DFT results

monoclinic Cu2SrK2Cl6 [#12] by r2SCAN+rVV10 -> atomic volume 27.4 Å³/atom
triclinic K2TlHF6 [#2] by r²SCAN -> electron DOS mass m_de 0.91 m_0, conduction band effective density of states N_c at room temperature 2.2e+19 cm^-3, hole effective mass 5.6 m_0, DOS effective mass m*_DOS (holes) 6.6 m_0, effective density of states in the valence band at room temperature 4.2e+20 cm^-3, E(VB) − E(VB−1) 0.06 eV
triclinic C8H9NO9Zn [#2] by r2SCAN+rVV10 -> slope of E_g versus pressure -34.5 meV/GPa, computed volumetric deformation potential of the energy gap 0.92 eV, computed rate of change of the minimum vertical gap with the natural logarithm of volume 1.35 eV, incompressibility K 26.6 GPa
monoclinic UCe2Ca3As6 [#12] by r2SCAN+rVV10 -> U–As nearest-neighbor distance 2.83 Å, Ce–As nearest-neighbor distance 2.95 Å, Ca–As nearest-neighbor distance 3.00 Å